First-principles data

Task: estimate the HSE06 ΔSCF on r²SCAN+rVV10 geometries result for a surface C atom (bonded to 3 H and Si; level with the surface's top heavy atom; one of 4 alike) of α-cristobalite SiO2(101) with OSiMe3 and OH coverages of 2.4 and 2.4 nm⁻² (remark: its lab check passed, but had no case like this; one of several forms of this termination).
Answer: C 1s ionization potential (IP, relative to vacuum, aligned to one experimental line) 289.02 eV

Q: What does ωB97M-V//ωB97X-D3(BJ) give for gaseous MnH(CO)⁻ (quartet, anion of: carbonylhydridomanganese) (remark: spin-contaminated)?
A: The sextet–quartet electronic energy gap, E(sextet) − E(quartet) is 0.35 eV.

Q: What does PBEsol + Landauer transport give for substitutional Al (Ni site) at the (011) twin boundary of NiSi in the MnP structure (segregant areal density 3.01 nm^-2) (remark: the same calculation in r2SCAN missed its lab check on pure metals' clean boundaries; may not be converged)?
A: The added area-specific resistance vs. the undoped boundary is 0.090 fΩ m², the areal resistance is 1.87 fΩ m², the mean electron reflectivity is 51.6 % and the area-normalized Landauer conductance is 0.2761 ×10¹⁵ S/m².

Task: estimate the r²SCAN + Landauer transport result for the (201)[010] symmetric tilt grain boundary in θ-CuAl2 (remark: this method missed its lab check on pure metals' clean boundaries; may include another fault beside the boundary).
Answer: areal resistance 0.885 fΩ m², mean electron reflectivity 45.7 % and area-normalized Landauer conductance 0.5157 ×10¹⁵ S/m²

Task: estimate the transition-state theory on rev-vdW-DF2//r²SCAN+rVV10 result for the reaction Ru(tmm)(CO)3 → Ru(tmm)(CO)2* + CO (Ru(tmm)(CO)3 = tricarbonyl(trimethylenemethane)ruthenium) at a full inhibitor layer of (dimethylamino)trimethylsilane (bound by SiMe3(NMe2) + H* → SiC3H9* + C2H7N; 2.7 per nm²), less one molecule per cell, on OH-terminated a-WO3 (4.1 OH/nm²) as a model for tungsten native oxide (cell footprint 1.46 nm², gas pressure set to 10 Pa) (remark: not checked against measurements; one patch of a glass that a learned potential made; with estimated vibrations).
Answer: −k_B d ln k_des/d(1/T) of the gaseous product at 250 °C 0.14 eV and log10(k_des/s⁻¹) of the gaseous product at 250 °C 12.7

Q: What does r²SCAN+rVV10 give for the tetragonal (P42/nmc) phase of Hf0.5Zr0.5O2 doped with Ba on 3.12% of cation sites, with 1.56% of the O sites vacant for charge compensation (coherent with the (001) plane of the polar phase at -3% biaxial strain, in its own most stable orientation, one SQS supercell (Zr16Hf15BaO63)) (remark: not checked against measurements; the tetragonal cell is distorted, and is tetragonal only on average)?
A: The theoretical energy gap (counting any defect levels) is 4.47 eV.

Q: What does HSE06 give for a complex of the fluorine interstitial and the fluorine interstitial in 4H-SiC (4H polytype, charge -1, spin 1/2, about Cs symmetry, nucleus: Si with 4 C at 1.89 Å, 3.04 Å from the atom with the most spin) (remark: this charge is never the stable one; the isotropic part lacks core polarization)?
A: The ²⁹Si isotropic hyperfine coupling constant is -14.1 MHz and the ²⁹Si anisotropic HFCC A_aniso (A∥ = A_iso + 2A_aniso) is -0.79 MHz.

Q: What does scalar-relativistic r²SCAN give for the Ni–Rh pair (neutral atoms, isolated) (spin-polarized (unrestricted), lowest state found)?
A: The net number of unpaired spins at a separation of 0.3 Å is 1, the net number of unpaired spins at a separation of 0.35 Å is 1, the net number of unpaired spins at a separation of 0.4 Å is 1, the net number of unpaired spins at a separation of 0.45 Å is 1, the net number of unpaired spins at a separation of 0.5 Å is 1 and the net number of unpaired spins at a separation of 0.6 Å is 3.

Q: What does PBEsol give for antiperovskite PbSc3B (r2SCAN-relaxed structure)?
A: The resistivity–mean free path product, constant-λ approximation is 58.3 ×10⁻¹⁶ Ω m².

Q: What does PBE0-D3(BJ)//ωB97X-D3(BJ) give for the electron-induced ion-pair dissociation of gaseous ReO2(NH2) into NH2⁺ and ReO2⁻ (remark: not checked against measurements)?
A: The 0 K thermochemical limit for the reaction is 13.30 eV.

Q: What does r²SCAN + spin-orbit coupling give for cubic SnNi4Lu (F-43m) (r2SCAN-relaxed structure)?
A: The Sharvin conductance per unit area through the (001) plane is 0.450 ×10¹⁵ S/m², the Sharvin conductance per unit area through the (110) plane is 0.477 ×10¹⁵ S/m² and the Sharvin conductance per unit area through the (111) plane is 0.485 ×10¹⁵ S/m².

Task: estimate the r2SCAN result for a freestanding [100]-oriented nanowire, 0.82 nm in diameter, of cubic AlRu (Pm-3m) (12 atoms per unit cell, composition Al6Ru6, T = 300 K, transport along the wire axis) (remark: not checked against measurements; magnetic here, unlike the bulk, perhaps spuriously; functionals differ widely on its moments).
Answer: ballistic conductance G_b 5.51 G₀, ballistic conductance per unit area 0.800 ×10¹⁵ S/m², ratio of ballistic conductance per cross-sectional area to that of the bulk 0.632, bulk-normalized conductivity (CRTA, same τ as bulk) 0.609 and majority-spin fraction of the ballistic conductance 55 %

Task: estimate the LDA on r²SCAN geometries result for the I1-type BSF on (0001) in hexagonal Ru (P63/mmc) (remark: not checked against measurements).
Answer: planar fault energy 359 mJ/m²

Task: estimate the HSE06 result for an oxygen vacancy in m-HfO2 (charge -2, spin 1, on the O site with 4 Hf at a mean 2.20 Å, about C1 symmetry, nucleus: Hf with 6 O at 2.10 to 2.26 Å, with the most spin) (remark: hardly checked against measurements for such a metal; the ground state is unsure; the orbital term is left out, and may be large; the isotropic part lacks core polarization).
Answer: principal component of A(¹⁷⁷Hf) with the smallest absolute value 18.6 MHz, ¹⁷⁷Hf principal hyperfine coupling constant (middle by magnitude) 27.0 MHz and ¹⁷⁷Hf A-tensor eigenvalue of largest magnitude 28.0 MHz

Task: estimate the PBEsol on r²SCAN geometries result for an extra Mg atom in amorphous SiO2 of ordinary density, built by bond switching (charge +2, Fermi level at mid-gap, mean over cells' lowest sites) (remark: not checked against measurements; the glass is a bond-switching model).
Answer: E_sol (ref. bulk Mg) 0.01 eV and solution energy relative to a free Mg atom -1.70 eV

Task: estimate the RPBE result for a complex of a substitutional platinum impurity at the titanium site and a titanium vacancy in C54 TiSi2 (in the energetically most favorable arrangement on its migration route) (remark: a rival form or path lies close; not checked against measurements).
Answer: P_min, lowest principal value of the elastic dipole tensor P_ij (P > 0 for expansion) -8.8 eV, median of the three elastic dipole tensor eigenvalues (positive when the crystal tends to expand) -5.3 eV and P_1 (elastic dipole principal values ordered P_1 ≥ P_2 ≥ P_3, positive for dilatation of the crystal) -0.2 eV

Task: estimate the DD-PBE0 on r²SCAN+rVV10 geometries result for TiO2 in the anatase structure with Ti-site substitution of 2 Zr per 8 f.u. (one special quasirandom structure, stress-free, space group P-1) (remark: not checked against measurements).
Answer: theoretical energy gap 3.69 eV

Q: What does LAK on r²SCAN geometries give for an O atom (bonded to 1 Ga and 3 Zn; 3.14 Å from the defect) at an O vacancy (charge +2; the missing O was bonded to 4 Zn; nearest metals Zn at 2.1 Å, Zn at 2.3 Å, Zn at 2.3 Å, Zn at 2.4 Å and Zn at 2.9 Å) in amorphous GaZnO_x (Ga/Zn = 1/5) (remark: such values missed their lab check; a learned potential made the glass)?
A: The ¹⁷O quadrupolar coupling constant C_Q is -1.98 MHz.

Task: estimate the r²SCAN+rVV10 result for an MFM capacitor of tetragonal (P4mm) BaTiO3 (001) with its Ru-terminated RuAl(001) top and bottom electrodes shorted (16 cation planes thick, ending in TiO2 below and BaO above, CsCl-type RuAl strained to fit the film, abrupt single-domain model) (remark: not checked against measurements).
Answer: minor principal strain imposed on the electrode to fit the film (positive in tension) -5.9 % and major principal strain imposed on the electrode to fit the film (positive in tension) -5.9 %

Q: What does HSE06//r²SCAN+rVV10 give for pristine GaAs(110) after adsorption of 2.2 HF/nm² (surface unit cell of 1.35 nm²) (remark: r2SCAN+rVV10 missed its lab check on level shifts)?
A: The vacuum-referenced VBM of the slab's upper half is -5.96 eV and the lowest unoccupied eigenvalue of the upper half of the slab, aligned to the vacuum level is -4.14 eV.

Q: What does ωB97M-V//ωB97X-D3(BJ) give for the gas-phase ion-pair formation e⁻ + ZrMe → Zr⁺ + CH3⁻ + e⁻ (remark: not checked against measurements; a ground state's spin is unsure; an atom's spin-orbit lowering may be too small)?
A: The 0 K thermochemical limit for the reaction is 9.11 eV.

Task: estimate the r2SCAN result for an O atom (neighbours Zn at 1.93 Å (which has 4 O), Zn at 2.05 Å (4 O), In at 2.18 Å (6 O), In at 2.39 Å (6 O); 2.59 Å from the defect) at an O vacancy (charge 0; the missing O was bonded to 1 In, 1 Ga and 2 Zn; nearest metals Ga at 1.5 Å, Zn at 1.8 Å, In at 2.3 Å, Zn at 2.6 Å and Ga at 3.4 Å) in amorphous InGaZnO4 cooled from the melt at 270 K/ps (remark: not checked against measurements; a learned potential made the glass; the structure isn't a minimum in HSE06; includes a lasting rearrangement of the glass; with the core hole its sign may differ).
Answer: initial-state O 1s core-level shift (CLS) from the mean O binding energy in the defect-free film 0.08 eV and initial-state O 1s core-level binding energy shift relative to the same atom in the defect-free structure 0.61 eV

Q: What does HSE06 give for tetragonal (P42/nmc) HfO2 with Zr on 75% of the cation sites, the dopants occupying adjacent cation planes in turn, normal to the b axis of the polar phase (relaxed lattice, Zr24Hf8O64 simulation cell)?
A: The theoretical energy gap (counting any defect levels) is 5.85 eV.

Task: estimate the HSE06 on r²SCAN+rVV10 geometries result for Hf0.5Zr0.5O2 in the monoclinic P21/c phase with cation-site fractions of 6.25% La and 6.25% Sc and a compensating O-site vacancy fraction of 3.12% (fully relaxed, single Hf14Zr14La2Sc2O62 SQS) (remark: not checked against measurements).
Answer: theoretical energy gap (counting any defect levels) 5.49 eV

Task: estimate the CCSD(T)//ωB97X-D3(BJ) result for the gas-phase dissociative electron attachment e⁻ + BBrI2 → BBrI⁻ + I (remark: not checked against measurements).
Answer: 0 K thermochemical limit for the reaction 1.43 eV

Q: What does HSE06 give for m-ZrO2 (P21/c) with Ce on 12.5% of cation sites, layered dopant ordering in contiguous cation planes normal to the polar-phase c axis (relaxed lattice, Zr28Ce4O64 simulation cell)?
A: The mean static dielectric constant at fixed strain is 20.9, the lowest principal static dielectric constant at constant strain is 18.0, the intermediate principal clamped static permittivity ε^S is 21.5 and the largest principal static dielectric constant at fixed strain is 23.2.

Task: estimate the scalar-relativistic CCSD(T) result for the Mn–Ta pair (neutral atoms, isolated) (head-on impact, CM-frame energies, lowest electronic state obtained) (remark: not checked against measurements; lacks spin-orbit coupling, which matters here).
Answer: internuclear separation at closest approach for E = 3 eV 1.530 Å

Q: What does r²SCAN+rVV10 give for initially bare Ir(100), after adsorbing 27.2 H per nm² (1.18 nm² cell) (remark: from a provisional projection)?
A: The mean H-Ir ICOHP for added H bonded to 2 Ir is -2.16 eV and the mean H-Ir bond order (ICOBI) for added H bonded to 2 Ir is 0.30.

Task: estimate the r²SCAN on r²SCAN+rVV10 geometries result for an O atom (bonded to C, and to Ti of the surface) of intact adsorbed CF3COOH on clean TiN(100) slab (surface coverage 0.86 nm⁻²) (remark: at best metastable, as a reacted form is lower).
Answer: ground-state partial charge on O from Bader analysis -1.23 e, O Bader charge (core-hole state, incl. hole charge) -0.74 e and increase in the adsorbate's Bader electron population with the core hole (an overestimate of the charge transfer) 0.53

Q: What does a collision-limit estimate on ωB97M(2)//PBE0-D3(BJ) give for the gas-phase reaction GeMe3(vinyl) → GeMe3 + vinyl (remark: not checked against measurements)?
A: The log10(k∞,max/s⁻¹) at 200 °C is -22.5, the log10(k∞,max/s⁻¹) at 300 °C is -15.2 and the log10(k∞,max/s⁻¹) at 400 °C is -10.2.

Task: estimate the HSE06 on r²SCAN geometries result for a Zn atom (bonded to 4 O; 3.90 Å from the defect) at an O vacancy holding one H (charge +1; as H on metal; the missing O was bonded to 4 Zn; nearest metals Zn at 1.9 Å, Zn at 2.1 Å, Zn at 2.4 Å, Zn at 2.8 Å and Zn at 2.9 Å) in a-InGaZnO (In:Ga:Zn = 1:1:4) (remark: such values missed their lab check; a learned potential made the glass).
Answer: ⁶⁷Zn NQCC (C_Q) 11.1 MHz

Task: estimate the HSE06 (partly with r²SCAN force constants) + Boltzmann transport (3- and 4-phonon and isotope scattering) result for monoclinic ZrO2 (P21/c) (T = 300 K, BTE-RTA) (remark: the host's anharmonic force constants fit less well than usual).
Answer: frequency below which phonons carry 10% of the heat 0.92 THz, frequency below which phonons carry 50% of the heat 2.8 THz and frequency below which phonons carry 90% of the heat 8.1 THz